Computed values

GGA-PBE predicts that AuInO (Cmme) (-0.75% biaxial strain parallel to (001)) (remark: doubtful) has a density of states within about 0.2 eV of the Fermi level of 0.071 states/eV per atom.
SCAN predicts that Br4CuGa (C2/m) (remark: doubtful) has a hole mass (harmonic mean over directions) of 1.629 m_e.
DFT-LDA predicts that Al2B3Sb5 (R3m) (remark: doubtful: it includes the strain energy of another functional's geometry) has a formation energy of 0.33 eV/atom.
r²SCAN predicts that Ge2Ru6Si (P-6) has a theoretical band gap of 0.00 eV.